DFT results

cubic scandium sesquioxide in Ia-3, no. 206, Sc-vacancy-assisted migration of Sc-site Sn, path: the lowest for long-range travel, charge -2 by DFT-HSE06 (remark: a rival form or path lies close; not checked against measurements) → minimum eigenvalue of ΔP_ij = P_ij(saddle) − ⟨P_ij(ground state)⟩, averaged over orientations, P being the elastic dipole tensor (positive for expansion) -8.3 eV, middle principal value of the elastic dipole difference between the transition state and the orientational average of the ground state, positive for expansion 2.1 eV, largest eigenvalue of ΔP_ij = P_ij(saddle) − ⟨P_ij(ground state)⟩ averaged over orientations (positive for lattice expansion) 15.5 eV